pristine Ru(0001), MoO2Cl2 adsorbed on a full inhibitor layer of butanethiol (bound by BuSH → C4H9S* + ½ H2; 5.7 per nm²), 1.57 nm² supercell
functional: rev-vdW-DF2//r2SCAN+rVV10
remark: not checked against measurements; it binds more strongly between the inhibitors
energy change on adsorption of the intact molecule (negative if bound): -0.57 eV

model native oxide of Mo: a-MoO3, 4.1 OH nm⁻², HfCl4 adsorbed on a full inhibitor layer of acetylacetone (enol) (bound by Hacac + OH* → C5H7O2* + H2O; 4.1 per nm²), less one molecule per cell,, 1.46 nm² supercell
functional: r2SCAN+rVV10
remark: not checked against measurements; a better pose may have been missed; one patch of a glass that a learned potential made; the inhibitor has turned some surface atoms into loose molecules, and may etch; the reference layer relaxed to a lower form
energy change on adsorption of the intact molecule (negative if bound): -1.14 eV

pristine W(110), Mo(CO)6 adsorbed on a full inhibitor layer of pyridine (bound by pyridine → C5H4N* + ½ H2; 4.7 per nm²), less one molecule per cell,, 1.48 nm² supercell
functional: optB88-vdW//r2SCAN+rVV10
remark: not checked against measurements
energy change on adsorption of the intact molecule (negative if bound): -0.81 eV

H-capped germanium (100)-(2×1) surface, one H on each atom of the dimers, Ge2H6 adsorbed, 1.28 nm² supercell
functional: optB88-vdW//r2SCAN+rVV10
remark: not checked against measurements
energy change on adsorption of the intact molecule (negative if bound): -0.47 eV

bare TiN(100), H2O adsorbed on a full inhibitor layer of ethanol (bound by EtOH → C2H5O* + ½ H2; 6.7 per nm²), 1.78 nm² cell
functional: RPBE//r2SCAN+rVV10
remark: r2SCAN+rVV10 missed its lab check on layers' densities and losses; the reference surface relaxed to a lower form
energy change on adsorption of the intact molecule (negative if bound): -0.13 eV

OH-terminated amorphous SiO2 (4.1 OH nm⁻²), tetrakis(tert-butoxo)hafnium adsorbed on a full inhibitor layer of butylphosphonic acid (bound by BuPO3H2 + OH* → PC4H10O3* + H2O; 3.4 per nm²), 1.45 nm² supercell
functional: optB88-vdW//r2SCAN+rVV10
remark: not checked against measurements; crowded by its periodic images; one patch of a glass that a learned potential made; the slab has a lower form
energy change on adsorption of the intact molecule (negative if bound): -1.55 eV

β-Si3N4(0001) with 6.0 OH and 6.0 NH per nm², bis(cyclopentadienyl)dimethylhafnium adsorbed, 1.50 nm² cell
functional: r2SCAN+rVV10
remark: not checked against measurements; the slab has a lower form
energy change on adsorption of the intact molecule (negative if bound): -0.70 eV

pristine Mo(110), MoO2Cl2 adsorbed on a full inhibitor layer of hexafluoroacetylacetone (enol) (bound by Hhfac → C5HO2F6* + ½ H2; 2.6 per nm²), less one molecule per cell,, 1.54 nm² supercell
functional: r2SCAN+rVV10
remark: not checked against measurements
energy change on adsorption of the intact molecule (negative if bound): -3.99 eV

OH-terminated amorphous Ta2O5 (4.7 OH nm⁻²), tetrakis(dimethylamido)hafnium adsorbed on a full inhibitor layer of bis(dimethylamino)dimethylsilane (bound by SiMe2(NMe2)2 + H* → SiC4H12N* + C2H7N; 3.1 per nm²), less one molecule per cell,, 1.27 nm² supercell
functional: optB88-vdW//r2SCAN+rVV10
remark: not checked against measurements; one patch of a glass that a learned potential made; the slab has a lower form
energy change on adsorption of the intact molecule (negative if bound): -1.12 eV

OH-terminated amorphous Al2O3 (7.2 OH nm⁻²), methanesulfonic acid adsorbed, 1.11 nm² supercell
functional: optB88-vdW//r2SCAN+rVV10
remark: not checked against measurements; one patch of a glass that a learned potential made; the slab has a lower form
energy change on adsorption of the intact molecule (negative if bound): -1.43 eV

pristine Pt(111), MoCl5 adsorbed on a full inhibitor layer of ethanol (bound by EtOH → C2H5O* + ½ H2; 4.2 per nm²), 1.67 nm² supercell
functional: r2SCAN+rVV10
remark: not checked against measurements; the reference layer relaxed to a lower form
energy change on adsorption of the intact molecule (negative if bound): -1.50 eV

OH-terminated amorphous HfO2 (6.7 OH nm⁻²), ZrCl4 adsorbed, 1.19 nm² supercell
functional: optB88-vdW//r2SCAN+rVV10
remark: not checked against measurements; includes a surface proton's move; one patch of a glass that a learned potential made
energy change on adsorption of the intact molecule (negative if bound): -2.45 eV

OH-terminated amorphous TiO2 (4.1 OH nm⁻²), tricarbonyl(trimethylenemethane)ruthenium adsorbed on a full inhibitor layer of butanethiol (bound by BuSH + OH* → C4H9S* + H2O; 2.7 per nm²), 1.46 nm² supercell
functional: HSE06-D3(BJ)//r2SCAN+rVV10
remark: not checked against measurements; one patch of a glass that a learned potential made
energy change on adsorption of the intact molecule (negative if bound): -0.83 eV

pristine Cu(111), bis(dimethylamino)dimethylsilane adsorbed, 0.88 nm² supercell
functional: r2SCAN+rVV10
energy change on adsorption of the intact molecule (negative if bound): -1.16 eV

OH-covered wurtzite CoO(0001) (5.7 bridging OH/nm²) as a model for the native oxide on Co, H2 adsorbed on a full inhibitor layer of acetylacetone (enol) (bound by Hacac + OH* → C5H7O2* + H2O; 2.8 per nm²), 1.40 nm² supercell
functional: optB88-vdW//r2SCAN+rVV10
remark: r2SCAN+rVV10 missed its lab check on layers' densities and losses; this method nearly closes the oxide's gap
energy change on adsorption of the intact molecule (negative if bound): -0.14 eV

hydroxylated ZrO2(-111) in the monoclinic phase, with 4.5 bridging OH/nm², bis(ethylcyclopentadienyl)ruthenium adsorbed on a full inhibitor layer of ethanol (bound by EtOH + OH* → C2H5O* + H2O; 4.5 per nm²), less one molecule per cell,, 1.33 nm² supercell
functional: r2SCAN+rVV10
remark: not checked against measurements
energy change on adsorption of the intact molecule (negative if bound): -0.91 eV

clean (001) surface of C54-TiSi2, tricarbonyl(trimethylenemethane)ruthenium adsorbed on a full inhibitor layer of 3-hexyne (bound by hexyne → C6H9* + H*; 2.6 per nm²), 1.57 nm² supercell
functional: rev-vdW-DF2//r2SCAN+rVV10
remark: not checked against measurements; the slab has a lower form
energy change on adsorption of the intact molecule (negative if bound): -0.32 eV

bare Rh(111), butanethiol adsorbed, 0.99 nm² cell
functional: RPBE//r2SCAN+rVV10
remark: not checked against measurements; its electronic state is in doubt; r2SCAN+rVV10's magnetism here may be an artefact
energy change on adsorption of the intact molecule (negative if bound): -0.32 eV

Cu native-oxide surrogate, Cu2O(100) with 5.6 bridging OH per square nanometer, MoOCl4 adsorbed, 1.43 nm² supercell
functional: r2SCAN+rVV10
remark: not checked against measurements; an electron probably moves on adsorption
energy change on adsorption of the intact molecule (negative if bound): -2.82 eV

pristine Co(0001), MoO2Cl2 adsorbed on a full inhibitor layer of ethanol (bound by EtOH → C2H5O* + ½ H2; 5.4 per nm²), 1.47 nm² supercell
functional: optB88-vdW//r2SCAN+rVV10
remark: not checked against measurements; it binds more strongly between the inhibitors; the adsorbed precursor is ionized, so this holds only at about one per cell
energy change on adsorption of the intact molecule (negative if bound): -0.87 eV